Calculated properties

r2SCAN0 predicts that ordered K0.5Na0.5I (R-3m) (+3% isotropic strain within the (0001) plane) has a computed Eg of 5.71 eV.
HSE06@PBE gives a two-dimensional structure of GeSb2Se2Te2 (uniaxial strain of +1.5% parallel to the shortest primitive vector, no Poisson relaxation) a computed Eg of 0.76 eV.
B3LYP gives VInO4 (I4_1/a) a computed Eg of 3.36 eV.
LDA (VWN) gives a two-dimensional structure of ordered W0.5Mo0.5S2 (+1% in-plane biaxial strain) a computed Eg of 1.69 eV.
HSE06 gives Ga3ScO6 (Cm) a computed Eg of 4.57 eV.
revPBE predicts that V3ZrSi2Ge2 (Pm) (with the lattice vectors of ZrTi3Si2Ge2) has a computed Eg of 0.00 eV.
WC gives TiNi2O4 (Fd-3m) a computed Eg of 0.74 eV.
LDA predicts that SbNbAs2I2 (P-6m2) has a computed Eg of 0.00 eV.
GW (G₀W₀@PBE) gives LiAgCl2 (R-3m) (+1% uniaxial deformation along [0001]) a computed Eg of 4.37 eV.
WC gives CaHBr (P63/mmc) (on the lattice of CaHI) a computed Eg of 3.17 eV.
PBEsol predicts that InAlP2 (P3m1) has a computed Eg of 1.37 eV. Experiment gives Al0.5In0.5P (alloy, F-43m) a smallest direct gap of 2.61 eV (film, 6e+17 carriers per cm³, p-type cladding layer in laser structure, photoreflectance).
PBEsol gives AuCu3Ge4 (P2/m) (+3% uniaxial strain along [100]) a computed Eg of 0.00 eV.
HSE06 predicts that Al3As2Sb (P3m1) (+1% isotropic strain within the (10-10) plane) has a computed Eg of 1.34 eV.
PBEsol gives Al5Ir (R-3c) (+1.6% isotropic strain within the (0001) plane) a computed Eg of 0.00 eV.
PBE gives Al5Ti3 (Pmmm) (+1% isotropic strain within the (010) plane) a computed Eg of 0.00 eV.
PBE predicts that Mn2SeSO8 (Amm2) (-1% biaxial strain in the (001) plane) has a computed Eg of 0.81 eV.
PBEsol gives NiCo2Mn3 (P4/mmm) a computed Eg of 0.00 eV.
PBEsol gives VAl (P-6m2) a computed Eg of 0.00 eV.
GW (G₀W₀@PBE) predicts that B3PAs2 (Imm2) has a computed Eg of 1.82 eV.
HSE06@PBE gives BaPbO3 (Imma) (-1% uniaxial strain along [100]) a computed Eg of 0.50 eV.
PBE predicts that wurtzite BN (-1% isotropic strain within the (10-10) plane) has a computed Eg of 5.30 eV. Experimentally, unstrained BN (h-BN, P63/mmc) has a band gap of 6.1 eV.
HSE06@PBE gives HfZr3O8 (P-4m2) a computed Eg of 6.19 eV.
PBE gives AlGa2ScO6 (Cm) a computed Eg of 2.71 eV.
GW (G₀W₀@PBE) gives SiGe (Pmma) a computed Eg of 0.79 eV. When Si0.5Ge0.5 (alloy, amorphous) is measured, the optical gap is 1.45 eV (film, hydrogenated a-Si,Ge:H, about 50 at.% Ge, glow discharge, Tauc plot).